{"compound": "Si(100)(2×1) with 0.5 ML NH₂ and 0.5 ML H paired on each dimer, with NH₂ confined to one side of the row", "system": "C atom (in C5H8O2; bonded to 2 C and O) of reacted acetylacetone (enol) (inserted into a surface Si-Si bond), coverage 0.85 × 10¹⁴ cm⁻²", "method": "PBEsol ΔSCF on r²SCAN+rVV10 geometries", "remark": "not checked against measurements; other products may be lower", "shift in carbon 1s binding energy from that of carbon bonded to O and 2 C in gaseous acetylacetone at heavy-atom distances of 1.31, 1.38 and 1.49 Å [eV]": -2.54}
{"compound": "O(2×2)/Ru(0001) surface with hcp-site O at 1/4 ML coverage", "system": "C atom (bonded to 3 H and N; C-N 1.46 Å; one of 4 alike) of intact adsorbed HfCp(NMe2)3, coverage 0.99 × 10¹⁴ cm⁻²", "method": "PBEsol ΔSCF on r²SCAN+rVV10 geometries", "remark": "not checked against measurements", "C 1s binding energy shift with respect to C bound to 3 H and one N in gaseous CpHf(NMe2)3 after addition of the adsorbate-free surface's work function [eV]": -0.20}